According to HSE06-D3(BJ)//r²SCAN+rVV10, the reaction O-H* + Hf(MeCp)2Me2 → O-Hf(MeCp)2Me* + CH4 (Hf(MeCp)2Me2 = dimethylbis(methylcyclopentadienyl)hafnium) at a full inhibitor layer of aniline (bound by aniline + OH* → C6H6N* + H2O; 4.2 per nm²) on amorphous HfO2 with 6.7 OH per nm² (1.19 nm² cell) (remark: not checked against measurements; crowded by its periodic images; from a constrained structure, not a true saddle; one patch of a glass that a learned potential made) has an activation barrier relative to the adsorbed state of 5.22 eV.

At the ωB97M-V//r²SCAN+rVV10 level, the reaction PH2(tBu) → PH(tBu)* + H* (opening one of the surface's Si-Si bonds; PH2(tBu) = (tert-butyl)phosphine) on Si(100)-(2×1) with Cl-Si-Si-Cl surface dimers (one Cl per dimer atom) (1.18 nm² periodic slab model) (remark: r2SCAN+rVV10 missed its lab check on barriers) shows an activation barrier relative to the adsorbed state of 1.67 eV and a transition-state level, with the zero of energy at the separated reactants of 1.34 eV.